[r2SCAN+rVV10] LaCuGe2 (Cmcm): calculated band gap = 0.0 eV
[HSE06] YGaTeO6 (P-31c, no. 163): calculated band gap = 5.4 eV
[r2SCAN] Ti3P-type Ta3Si: calculated band gap = 0.0 eV [observed: Ta3Si (A15, Pm-3n): band gap 0 eV (a metal, no gap)]
[HSE06] Tl2Ag2GeTe4 (Fmm2, no. 42): calculated band gap = 0.8 eV
[HSE06] Mg2GaSbO6 (R3, no. 146): calculated band gap = 5.1 eV
[HSE06] Y2GeS (R-3m, no. 166): calculated band gap = 0.0 eV
[r2SCAN] NbW8 (R-3, no. 148): calculated band gap = 0.0 eV
[r2SCANh] CdZn7(O2)8 (R-3, no. 148): calculated band gap = 3.9 eV
[HSE06] KNa2BN2 (I4/mmm, no. 139): calculated band gap = 3.1 eV
[HSE06] Pb2Bi2Te5 (P-3m1): calculated band gap = 1.0 eV
[r2SCAN] SrEuO2 (R-3m, no. 166): calculated band gap = 0.0 eV
[HSE06] magnetoplumbite-type SrAl12O19: calculated band gap = 6.5 eV [observed: band gap 7.6 eV (magnetoplumbite, approximate)]
[an optimally tuned hybrid with spin-orbit coupling] Y6MgSi2S14 (P3, no. 143): calculated band gap = 3.5 eV [observed: Y6MgSi2S14 (hexagonal, P63): band gap 2.26 eV]
[r2SCAN] Hf5Nb5C9 (Cm, no. 8), ISPIN = 1: calculated band gap = 0.0 eV
[rev-vdW-DF2] InSb7(PO4)8 (P1), no spin: calculated band gap = 3.2 eV
[HSE06+D3] MgHg2Te3 (Cc, no. 9): calculated band gap = 1.2 eV
[HSE06] LiCaBi (Pnma): calculated band gap = 1.1 eV
[HSE06] lithiotantite (LiTa3O8): calculated band gap = 5.3 eV
[HSE06] Sm2O2Se (P-3m1) (remark: 4f levels left out): calculated band gap = 3.1 eV
[HSE06+D3] TmOBr (P4/nmm, no. 129) (remark: 4f levels left out): calculated band gap = 5.5 eV
[HSE06] GdI3 (C2/m, no. 12): calculated band gap = 3.5 eV
[PBE0] Ag2CuCoO4 (P2/m, no. 10): calculated band gap = 1.5 eV
[HSE06] ZnInAsTe (Pmn21, no. 31): calculated band gap = 1.2 eV
[HSE06] Zn15SnTa8N24 (P1): calculated band gap = 1.6 eV